4H-silicon carbide, Mg-Mg pair (Mg(Si)–Mg(Si)), 4H, charge -1, S = 3/2, hexagonal and quasi-cubic Si sites, approx. C1 symmetry / PBEsol on HSE06 geometries / net spin on all the C atoms 2.65 electrons / net spin on all the Mg atoms 0.14 electrons / net spin on all the Si atoms 0.20 electrons